rev-vdW-DF2//r2SCAN+rVV10 gives H2O adsorbed on α-cristobalite SiO2(101) with 4.9 OCH3 per nm² (coverage 0.61 per nm², intact) (remark: not checked against measurements; at best metastable, as a reacted form is lower in r2SCAN+rVV10) an adsorbate binding energy Eb (more negative = stronger binding) of -0.38 eV.

r2SCAN+rVV10 predicts that Cu(111) with adsorbed BH3 and no other surface species or termination layer (molecularly adsorbed at 1.14 per nm²) (remark: this method missed its lab check; counts from the monomer, though the vapour can be largely dimers) has an adsorbate binding energy Eb (more negative = stronger binding) of -1.69 eV.

vdW-DF2 gives (benzene)(1,3-cyclohexadiene)ruthenium adsorbed on bare Ru(0001) (molecularly adsorbed at 0.99 per nm²) (remark: the same calculation in r2SCAN+rVV10 missed its lab check; partly dissociated, with a bond stretched by over 18%; at best metastable, as a reacted form is lower in r2SCAN+rVV10) an adsorbate binding energy Eb (more negative = stronger binding) of -1.46 eV.

ωB97M-V//r2SCAN+rVV10 gives HBr adsorbate on non-crystalline HfO2 with an areal density of 6.7 OH groups per nm² (molecularly adsorbed at 0.84 per nm²) (remark: not checked against measurements; one small patch, and a learned potential made the glass; at best metastable, as a reacted form is lower in r2SCAN+rVV10) an adsorbate binding energy Eb (more negative = stronger binding) of -0.48 eV.

ωB97M-V//r2SCAN+rVV10 predicts that Mo(CO)6 adsorbed on hydroxylated anatase TiO2(001), with 4.7 terminal OH per nm² (coverage 0.78 per nm², intact) (remark: not checked against measurements; the real surface's reconstruction is left out) has an adsorbate binding energy Eb (more negative = stronger binding) of -0.61 eV.

ωB97M-V//r2SCAN+rVV10 predicts that SiH4 adsorbed on GaAs(110), with one OH on each top Ga and one H on each top As (coverage 0.74 per nm², intact) (remark: not checked against measurements; the surface is metastable, as it has a lower form) has an adsorbate binding energy Eb (more negative = stronger binding) of -0.27 eV.

rev-vdW-DF2//r2SCAN+rVV10 predicts that NO adsorbed at the bare (-111) face of monoclinic ZrO2 (molecularly adsorbed at 0.75 per nm²) (remark: not checked against measurements) has an adsorbate binding energy Eb (more negative = stronger binding) of -0.49 eV.

HSE06-D3//r2SCAN+rVV10 predicts that CF4 on AlN(0001), top Al atoms three-quarters NH2-terminated and one-quarter NH3-terminated (molecularly adsorbed at 1.00 per nm²) (remark: not checked against measurements; the slab has an unscreened polarization field) has an adsorbate binding energy Eb (more negative = stronger binding) of -0.14 eV.

ωB97M-V//r2SCAN+rVV10 gives WCl5 adsorption complex on hydroxylated wz-ZnO(10-10) (3.0 terminal OH/nm², 3.0 bridging OH/nm², 3.0 H2O/nm²) (molecularly adsorbed at 0.75 per nm²) (remark: not checked against measurements; a bond of the surface opens) an adsorbate binding energy Eb (more negative = stronger binding) of -3.26 eV.

ωB97M-V//r2SCAN+rVV10 gives ZnMe2 adsorbed on Si(100)-(2×1), with one Cl on each dimer atom (coverage 0.85 per nm², intact) (remark: not checked against measurements; at best metastable, as a reacted form is lower in r2SCAN+rVV10) an adsorbate binding energy Eb (more negative = stronger binding) of -0.30 eV.

RPBE-D3//r2SCAN+rVV10 predicts that HBr adsorbed on the clean β-Si3N4(0001) surface (molecularly adsorbed at 0.67 per nm²) (remark: not checked against measurements; the surface is metastable, as it has a lower form; at best metastable, as a reacted form is lower in r2SCAN+rVV10) has an adsorbate binding energy Eb (more negative = stronger binding) of -0.72 eV.

r2SCAN+rVV10//rev-vdW-DF2 predicts that CH3CH2CH3 adsorbed on Ru/Si-terminated CsCl-type RuSi(110) (remark: the same calculation in rev-vdW-DF2 missed its lab check) has an adsorption energy ΔE_ads (exothermic negative) of -0.43 eV and a formation energy referenced to gas-phase CH4 and H2 of 1.08 eV.

rev-vdW-DF2 predicts that Al(CH3)F2 adsorbed on Al-terminated RuAl(100) (remark: this method missed its lab check) has an adsorption energy ΔE_ads (exothermic negative) of -2.42 eV and a formation energy referenced to solid Al and gas-phase CH4, HF and H2 of -4.48 eV.

rev-vdW-DF2//r2SCAN+rVV10 gives Hf(NMe2)4 adsorbed on Si0.5Ge0.5(100), with OH on each dimer's Si and H on its Ge, on alternate sides of the row (molecularly adsorbed at 0.82 per nm²) (remark: not checked against measurements; one random arrangement of the alloy; at best metastable, as a reacted form is lower in r2SCAN+rVV10) an adsorbate binding energy Eb (more negative = stronger binding) of -1.04 eV.

r2SCAN+rVV10 gives SiMe2Cl2 adsorbed on bare α-Al2O3(0001) (coverage 0.73 per nm², intact) (remark: not checked against measurements; at best metastable, as a reacted form is lower in r2SCAN+rVV10) an adsorbate binding energy Eb (more negative = stronger binding) of -1.08 eV.

RPBE-D3//r2SCAN+rVV10 predicts that H2S on a GaN(10-10) slab terminated by one NH2 per top Ga atom and one H per top N atom (molecularly adsorbed at 1.01 per nm²) (remark: not checked against measurements) has an adsorbate binding energy Eb (more negative = stronger binding) of -0.41 eV.